Calculated properties

Calculations on a Sn atom (bonded to 4 Br, and to O of the surface) of intact adsorbed SnBr4 on hydroxylated α-Al$_2$O$_3$(0001) (15.3 bridging OH/nm²) (coverage 0.73 per nm²) with r2SCAN+rVV10 (remark: a bond of the surface opens) yield a smallest bond length d(Sn–Br) of 2.55 Å, a Sn-Br bond length (max) of 2.60 Å, a bond length between adsorbate Sn and surface O of 2.08 Å and a height above the topmost non-hydrogen atom of the adsorbate-free surface of 2.5 Å.